First-principles data

* rhombohedral CdZn3S2Se2 (space group R3m), point defect V_Zn^× (next to 4 S), relative to the pure elements, supercell of 32 atoms: r²SCAN+D4 E_f 4.4 eV
* orthorhombic LaPSe (space group Pnma), point defect V_P^×, relative to the pure elements, supercell of 24 atoms: r²SCAN+D3(BJ) E_f 1.2 eV
* tetragonal HfZnGa6 (space group P4/mmm), point defect Zn_Hf^×, relative to the pure elements, supercell of 32 atoms: PBEsol E_f 2.1 eV
* trigonal W3SnS7Se (space group P3m1), point defect F_i^×, relative to the pure elements, supercell of 36 atoms: r²SCAN+rVV10 E_f 0.9 eV
* hexagonal WNi7 (space group P-6m2), point defect V_Ni^× (site 3 of 3), in the tungsten-rich limit, using a cell of 24 atoms: r²SCAN+SOC (remark: doubtful: it includes the strain energy of another functional's geometry) E_f 1.8 eV
* ScZrCoGe2 (space group C2/m), neutral Zr interstitial, 30-atom cell, from the pure elements: r2SCAN E_f 4.2 eV
* tetragonal Cs2NaFeBr6 (space group I4/mmm), point defect V_Br^×, relative to the pure elements, supercell of 30 atoms: r2SCAN (remark: not the ground state) E_f 1.4 eV
* tetragonal Ti2MnIr2NiAl2 (space group P-4m2), point defect V_Ir^× (site 1 of 2), relative to the pure elements, supercell of 32 atoms: LDA (remark: doubtful: it includes the strain energy of another functional's geometry) E_f 3.4 eV
* Ge4Se3Te (space group Pm), neutral Se vacancy (site 1 of 3), 32-atom cell, from the pure elements: MACE-MPA-0 (machine-learned potential) (remark: doubtful: it includes the strain energy of another functional's geometry) E_f 2.1 eV
* rhombohedral TiRuO3 (space group R-3), point defect Ti_Ru^×, relative to the pure elements, supercell of 40 atoms: PET-OMat-S (machine-learned potential) E_f -5.3 eV
* Pd3Te2 (space group R32), neutral Pd-on-Te antisite, 35-atom cell, Pd-rich: TM (remark: doubtful: it includes the strain energy of another functional's geometry) E_f 2.3 eV
* KNa2BiBr6 (space group R3), neutral K interstitial, 30-atom cell, from the pure elements: LDA (remark: doubtful: it includes the strain energy of another functional's geometry) E_f -0.9 eV
* rhombohedral La8SnBi3Te4 (space group R-3m), point defect V_Te^× (site 2 of 2), relative to the pure elements, supercell of 32 atoms: TM (remark: doubtful: it includes the strain energy of another functional's geometry) E_f 4.4 eV
* rhombohedral Cs2K2ZnSb2 (space group R-3m), point defect Sb_Zn^×, relative to the pure elements, supercell of 28 atoms: r²SCAN+D4 E_f 0.4 eV
* triclinic AgSe2O5 (space group P-1), point defect V_O^× (site 5 of 5), relative to the pure elements, supercell of 32 atoms: TM (remark: doubtful: it includes the strain energy of another functional's geometry) E_f 1.6 eV
* tetragonal La2Ni4P3 (space group I-4m2), point defect V_La^×, relative to the pure elements, supercell of 36 atoms: r²SCAN+SOC (remark: doubtful: it includes the strain energy of another functional's geometry) E_f 4.7 eV
* tetragonal SrAg6As2 (space group P4/mmm), point defect V_As^×, relative to the pure elements, supercell of 36 atoms: SevenNet-0 (machine-learned potential) E_f 0.8 eV
* tetragonal PdTl2F5 (space group P4/mmm), point defect V_F^× (1-fold site), relative to the pure elements, supercell of 32 atoms: SevenNet-l3i5 (machine-learned potential) E_f 2.5 eV
* Zr2NiAu3Al2 (space group P3m1), neutral Zr vacancy (next to 6 Al, 7 Au and 1 Ni), 32-atom cell, from the pure elements: HSE06 (remark: doubtful: it includes the strain energy of another functional's geometry) E_f 3.0 eV
* La4InCl5 (space group P-1), neutral La vacancy (next to 4 Cl and 2 In), 30-atom cell, from the pure elements: PBEsol E_f 1.4 eV
* rhombohedral Ag2TcI6 (space group R-3), point defect V_Ag^×, relative to the pure elements, supercell of 36 atoms: optB88-vdW (remark: doubtful: it includes the strain energy of another functional's geometry) E_f 0.3 eV
* Ag2CuSnSe4 (space group I-4), neutral Cu-on-Sn antisite, 32-atom cell, from the pure elements: HSE06 (remark: doubtful: it includes the strain energy of another functional's geometry) E_f 2.6 eV
* monoclinic LiLa2RuO6 (space group P2_1/c), point defect O_i^×, relative to the pure elements, supercell of 40 atoms: PBEsol (remark: not the ground state) E_f 1.5 eV
* triclinic Mo4SSe3Te4 (space group P1), point defect V_Te^× (site 2 of 4), relative to the pure elements, supercell of 24 atoms: vdW-DF3-opt1 (remark: doubtful: it includes the strain energy of another functional's geometry) E_f 2.3 eV
* tetragonal LaRh2Cu4 (space group I4/mmm), point defect La_Rh^×, relative to the pure elements, supercell of 28 atoms: SevenNet-l3i5 (machine-learned potential) E_f 1.1 eV
* tetragonal Sc3Co2Pd (space group P4/mmm), point defect Sc_Co^×, relative to the pure elements, supercell of 24 atoms: r2SCAN E_f 2.1 eV
* monoclinic GaAl2N3 (space group C2/m), point defect Ga_Al^× (site 1 of 2), relative to the pure elements, supercell of 48 atoms: PBEsol (remark: doubtful: the cell isn't fully relaxed) E_f 2.5 eV
* orthorhombic PtNiCuAl (space group Pmmm), point defect H_i^×, relative to the pure elements, supercell of 32 atoms: PBEsol E_f 0.1 eV
* tetragonal CaLa2In9 (space group P4/mmm), point defect V_In^× (site 2 of 4), relative to the pure elements, supercell of 24 atoms: r²SCAN+SOC (remark: doubtful: it includes the strain energy of another functional's geometry) E_f 1.4 eV
* monoclinic Cd2Sn2AsSb3 (space group C2), point defect As_Sn^×, relative to the pure elements, supercell of 32 atoms: PET-OMat-S (machine-learned potential) E_f 0.8 eV
* Mo4SSeTe6 (space group Cm), neutral Se-on-Te antisite (site 3 of 6), 24-atom cell, from the pure elements: optB88-vdW (remark: doubtful: it includes the strain energy of another functional's geometry) E_f -0.8 eV
* LaZrTe3 (space group C2/m), neutral Zr vacancy, 30-atom cell, from the pure elements: SevenNet-0 (machine-learned potential) E_f 1.8 eV